First-principles data

Formula & Space group & Case & Method & Remark & Result \\
\hline
amorphous In-Ga-Zn oxide (In:Ga:Zn = 3:1:1) & - & O atom (bonded to 1 In and 2 Ga; 3.33 Å from the defect) at an O vacancy holding one H (charge -1; as H on metal; the missing O was bonded to 3 In and 1 Ga; nearest metals Ga at 1.6 Å, In at 1.8 Å, In at 2.3 Å, In at 2.7 Å and In at 3.4 Å) & HSE06 on r2SCAN geometries & such values missed their lab check; a learned potential made the glass; metals trap two of the electrons, and in HSE06 such forms are almost never as stable as charge +1 & C_Q(¹⁷O) 5.67 MHz \\
Ti2CN & No. 141 & Ta_i, an ordered alloy & RPBE on r2SCAN geometries & not checked against measurements; it pushes an atom of Ti off its site & heat of solution of Ta from bulk tantalum 8.50 eV \\
reaction in water in which HO2⁻ oxidizes the Ge-H bond of Ge(SiH3)2(OH)-H (a molecular model of SiGe) & - & 3 further explicit waters, etchant at 1 mol/L, an alternative to the lowest path found, multistep oxidation & LC-ωPBE-D3(BJ)/SMD//B3LYP-D4 & this method missed its lab check; rough, as a constrained structure stands in for a saddle; ωB97M-V's barriers for Ge and SiGe are far above those from measured etch rates & activation free energy at 25 °C (largest rise from the reactants or any earlier minimum) 142.4 kJ mol⁻¹ \\
the reaction AlH(CH3)2* → AlH(CH3)* + CH3* on Al-terminated γ-TiAl(110) precovered with 3.7 CH3CH(CH3)O per nm² & - & 1.37 nm² cell & r2SCAN+rVV10//rev-vdW-DF2 & the same calculation in rev-vdW-DF2 missed its lab check on clean surfaces' barriers; an adsorbed state may be short-lived; the layer rearranges into a higher form than its reference, and a lower one may exist; the search may have missed a lower arrangement of the layer; the barrier may be far too high, as the top wasn't joined to the reactant; no saddle, as the path falls straight to the products; the slab's lower magnetic state isn't used; further bonds break past the saddle & activation energy along the proposed path, from the adsorbed reactant 0.83 eV \\
Al3Os2 & No. 139 & freestanding nanowire (growth direction [100], diameter 1.5 nm), 40 atoms per repeat, as Al24Os16 & r2SCAN meta-GGA & magnetic here, unlike the bulk, perhaps spuriously; functionals differ widely on its moments; its moments gain little, and may vanish with more k-points & N(EF) 0.379 states/(eV atom) \\
amorphous In-Ga mixed oxide with a molar In-to-Ga ratio of 1:1 & - & In atom (bonded to 6 O; to 5 O without the defect; 2.86 Å from the defect) at interstitial H (charge -1; as a hydroxyl; nearest metals Ga at 2.3 Å, Ga at 2.5 Å, In at 2.6 Å, Ga at 2.6 Å and In at 2.9 Å) & r2SCAN meta-GGA & such values missed their lab check, which had only other elements; a learned potential made the glass; metals trap two of the electrons, and in HSE06 such forms are almost never as stable as charge +1; includes a lasting rearrangement of the glass; the sign means little, as η is near 1 & nuclear quadrupole interaction constant C_Q(¹¹⁵In) 179 MHz; electric field gradient asymmetry parameter 0.95 \\
β-silicon nitride & - & As_i, charge +2, 1 unpaired electron & r2SCAN + T-matrix & not checked against measurements; the defect's scattering is probably a little low; a charged defect's resonance can depend on the cell's size; leaves out scattering by the defect's spin or reorientation; this method makes the pure crystal's conductivity far too high; rough, as an atom is too loosely held to be harmonic & frequency of the lowest phonon-scattering resonance, sharp or broad, determined from scattering phase shifts 1.6 THz \\
aqueous [Mn(C6H4O2)(OH)(H2O)3]⁻ & - & octahedral, sextet, ligand bound by 2 phenolic O; ligand, in any protonation state: catecholate & ωB97M-V/SMD//B3LYP-D4 with 12 explicit outer waters & - & sum of IAO charges on the outer-shell water molecules -0.43 e \\
gaseous IrCp(CO)(SMe2) & - & name: carbonyl(cyclopentadienyl)(dimethyl sulfide)iridium & binary-encounter-Bethe (BEB) theory on G0W0 levels//ωB97X-D3(BJ) & not checked against measurements & maximum total electron ionization cross section σ_max 34.4 Å²; E(σ_max) for electron-impact ionization 70 eV \\
monoclinic HfO2(001) on amorphous SiO2 & - & O atom (bonded to 1 Si at 1.59 Å and 1 Hf at 1.99 Å with an angle of 141°; 4.6 Å from the defect's centre; 1.3 Å into the amorphous SiO2 from the interface) at an O vacancy (charge -1; spin moment 1 μB; 0.6 Å into the amorphous SiO2 from the interface) in a stack & r2SCAN ΔSCF on HSE06 geometries & atoms' shifts narrowly missed their lab check; one small model of the interface; the mean of any spin-split line & EB(O 1s, with defect) − EB(O 1s, same atom without defect) -0.34 eV \\
Ru(0001), with a quarter layer of O in hcp hollows (2×2) & - & surface O atom (bonded to 3 Ru, and to Ga of the adsorbate; 0.1 Å above the adsorbate-free surface's top heavy atom) beside intact adsorbed GaCl3, coverage 0.99 per nm² & r2SCAN ΔSCF on r2SCAN+rVV10 geometries & its lab check passed, but had no case like this; at best metastable, as a reacted form is lower & O 1s core-level binding energy (CLBE, Fermi-level reference, aligned to one measured peak) 530.78 eV \\
substrate-free Hf0.5Zr0.5O2 film 6 cation layers thick, cut parallel to the (-111) plane of the monoclinic P21/c crystal & - & Hf and Zr in alternate planes, bare, doped with 2 Sm for Hf and 1 O vacancy per 44 Å² cell, dopants in the outermost cation layer & r2SCAN+rVV10 & not checked against measurements & E_sol(Sm), bixbyite Sm2O3 consumed, monoclinic HfO2 released -0.476 eV per Sm; doping-induced shift of the dopant-side vacuum level relative to the far-side vacuum level -1.25 eV \\
amorphous InGaZnO4 & - & O atom (neighbours Ga at 1.85 Å (which has 3 O), Zn at 1.91 Å (3 O), Zn at 1.98 Å (4 O); 2.87 Å from the defect) at an O vacancy holding one H (charge 0; as H on metal; the missing O was bonded to 2 Ga and 2 Zn; nearest metals Zn at 1.7 Å, Zn at 2.0 Å, Ga at 2.2 Å, Ga at 2.4 Å and Zn at 3.4 Å) & r2SCAN meta-GGA & a learned potential made the glass; this form is never the stable one in HSE06 & s-orbital spin population in the atom's PAW sphere 0.006 electrons; np↑ − np↓ within the atomic PAW sphere 0.057 electrons \\
a shorted capacitor of tetragonal (P4mm) PbZr0.5Ti0.5O3 (001) between Ni(001) electrodes & - & 16 cation planes thick, ending in (Zr,Ti)O2 below and PbO above, ordered alloy, fcc Ni strained to fit the film, single domain, polarized away from the top interface & RPBE on r2SCAN+rVV10 geometries & not checked against measurements; an interface reacted; carriers spilled into the film in r2SCAN+rVV10, so barriers and fields reflect a pinned band edge, not the interface & normal component of the electric field within the film (negative if directed against the polarisation) -3.9 MV/cm \\
4H-silicon carbide & No. 186 & Ge_Si-Si_C complex, on the hexagonal site of Si and the quasi-cubic site of C, net spin 1 μB at charge +1 and 0 μB at charge 0 & HSE06 hybrid DFT & the same atoms are lower as another defect; such energies were too low in their lab check & vertical emission energy for radiative electron capture at charge state +1 2.48 eV; vertical absorption energy for exciting a valence band electron to the defect at charge +1 0.66 eV \\
Hf(MeCp)2 adsorbed on Hf/N-terminated HfN(100) & - & - & r2SCAN+rVV10//rev-vdW-DF2 & the same calculation in rev-vdW-DF2 missed its lab check & formation energy referenced to solid Hf and gas-phase CH4 and H2 11.07 eV \\
interstitial O near the interfaces of the Hf0.5Zr0.5O2/SiO2/Si(001) structure & - & 3.3 Å into the amorphous Hf0.5Zr0.5O2 from interface 3, the second interface of SiO2 with Hf0.5Zr0.5O2, bonded to 1 Hf + 2 Zr at charge -2 & TASK & one site in one model; shallow levels aren't counted; includes a wider rearrangement of the stack; the defect moves or rebonds away from this site & stable defect charge state q from VBM to CBM of Si -2 e \\
non-crystalline In–Ga–Zn oxide with [In]:[Ga]:[Zn] = 5:1:6 & - & In atom (bonded to 6 O; 2.91 Å from the defect) at interstitial H (charge -1; as a hydroxyl; nearest metals Zn at 2.6 Å, In at 2.7 Å, Ga at 2.8 Å, In at 2.9 Å and In at 2.9 Å) & r2SCAN meta-GGA & such values missed their lab check, which had only other elements; a learned potential made the glass; it may ionize in a larger cell; metals trap two of the electrons, and in HSE06 such forms are almost never as stable as charge +1 & nuclear quadrupole interaction constant C_Q(¹¹⁵In) 195 MHz; electric field gradient asymmetry parameter 0.61 \\
oxygen vacancy (V_O) in amorphous gallium tin oxide with Ga:Sn = 1:1 & - & - & DD-PBE0 & a learned potential made the glass; not checked against measurements; some of its traps are shallow in r2SCAN, and may ionise in a larger cell; at some sites another trap is over 1 eV lower & site-to-site standard deviation of the +2/0 thermodynamic transition level 0.58 eV; standard deviation among sites of the charge-state transition level (+2/0), after any energetically downhill hop in either charge state 0.59 eV; standard deviation across sites of the ε(+2/0) level, with the +2 and 0 states at the same site 0.48 eV \\
clean (110) surface of tungsten & - & surface W atom (bonded to 10 W, and to Ti and Br of the adsorbate; level with the adsorbate-free surface's top heavy atom; one of 4 alike) beside reacted TiBr4 (split into Br2Ti (on W) and 2 × Br (on W)), coverage 0.88 per nm² & RPBE ΔSCF on r2SCAN+rVV10 geometries & its lab check passed, but had no case like this; other products may be lower & W 4f7/2 core-level binding energy (CLBE, Fermi-level reference, aligned to one measured peak) 31.11 eV; EB(W 4f7/2) − EB(substrate W 4f7/2) -0.28 eV \\
α-cristobalite SiO2(101) surface with 4.9 single silanol groups/nm² & - & reaction O-AlMe(OiPr)* + H2O → O-AlMe(OH)* + iPrOH (co-reactant's ligand exchange; following O-H* + AlMe2(OiPr) → O-AlMe(OiPr)* + CH4; the grafted Al is bonded to one O and one OH of the surface), 1.63 nm² cell & r2SCAN+rVV10 & not checked against measurements; includes a rearrangement of the surface & initial-state adsorption energy ΔE_ads (negative if energetically favourable) -1.04 eV \\
amorphous Ga-Zn oxide (Ga:Zn = 1:1) & - & Ga atom (bonded to 4 O; 3.19 Å from the defect) at interstitial H (charge -1; as H on metal; nearest metals Ga at 1.6 Å, Zn at 1.7 Å, Zn at 2.7 Å, Ga at 2.7 Å and Ga at 3.2 Å) & r2SCAN meta-GGA & such values missed their lab check; a learned potential made the glass; usually not the lowest form at this charge; includes a lasting rearrangement of the glass & ⁷¹Ga quadrupolar coupling constant C_Q 13.9 MHz; electric field gradient asymmetry parameter 0.62 \\
SiH2Cl–Cl bond-breaking step SiH2Cl2* → SiH2Cl* + Cl* on Si-terminated TaSi2(10-12) with 7.9 CH3O nm⁻² preadsorbed & - & 1.53 nm² cell & harmonic transition-state theory on rev-vdW-DF2 & this method missed its lab check on clean surfaces' barriers; the surface itself rearranges; the layer rearranges into a lower form than its reference; an adsorbed state may be short-lived; it may split as it lands; the layer has a lower arrangement that the search missed; the saddle has no imaginary mode on a rigid slab; counts from the reactant's rearranged layer; the top may be too high, as its layer is in a higher form than the reactant's; the search may have missed a lower arrangement of the layer; may include a further rebuilding of the surface; a lower path, on which other bonds change too, may exist; the barrier may be too low, as DFT didn't follow the whole path & log10 of the forward rate coefficient in s⁻¹ at 200 °C 0.6; log10 of the forward rate coefficient in s⁻¹ at 300 °C 2.3; log10 of the forward rate coefficient in s⁻¹ at 400 °C 3.5 \\
a 5-atom Pt cluster on θ-TaN(0001), with a full layer of NH in the places of the next N & - & lowest form found, unreacted with the surface & GGA-PBEsol & the same calculation in r2SCAN+rVV10 missed its lab check; a larger cell may hold a lower, longer shape; rests on an intact structure that is metastable against reacting with the surface; the program warned about an electronic state; an idealized termination & per-atom atomisation energy of the adsorbed cluster into gas-phase atoms, leaving the clean slab 4.10 eV \\